Computed values

Crystal & Space group & Case & Functional & Lattice constant a [Å] & Length of lattice vector b [Å] & c-axis length [Å] & Mass per unit volume [g/cm^3] & Mean distance to the closest neighbouring atom [Å] & Shortest center-to-vertex distance in the Lu coordination polyhedron [Å] \\
\hline
La$_2$LuO$_6$Y & Pm & (100) in-plane biaxial strain of +1.6% & GGA-PBE & 5.860 & 3.844 & 6.758 & 6.957 & 2.287 & 2.218 \\